{"compound": "CsKNaAs", "space_group": "#164", "method": "r2SCAN", "electron effective mass [m_e]": 0.17}
{"compound": "In2Al2N3As", "space_group": "#6", "method": "r2SCAN", "mean atomic volume [Å³ per atom]": 15.3}
{"compound": "WNb2Mo5", "space_group": "#139", "method": "r2SCAN", "electrical resistivity at 300 K [μΩ-cm]": 4.8}
{"compound": "MgHgTe2", "space_group": "#115", "system": "ε_biax = -0.5% in the (001) plane", "method": "r2SCAN", "computed minimum direct band gap [eV]": 1.002}
{"compound": "Sr2AlSbO6", "space_group": "I4/m", "method": "HSE06", "E_f [eV/atom]": -2.59}
{"compound": "Al3Ga5P3As4Sb", "space_group": "Pm", "method": "HSE06", "maximum zone-centre vibrational frequency of the computational cell [cm-1]": 446.4, "mixing enthalpy with respect to Pm Ga8P3As4Sb and Pm Al8P3As4Sb [meV/atom]": 7.295}
{"compound": "Li3Lu2ScTe6", "space_group": "P-31m", "method": "PBEsol", "K0 [GPa]": 37}
{"compound": "Ca4Ir3RhAg2", "space_group": "#8", "method": "r2SCAN", "ρ [g cm⁻³]": 8.232, "⟨dNN⟩ [Å]": 2.714, "unit-cell parameter a [Å]": 6.957, "lattice parameter b [Å]": 8.828, "unit-cell edge length c [Å]": 6.955, "lattice angle β of the conventional cell [degrees]": 94.35}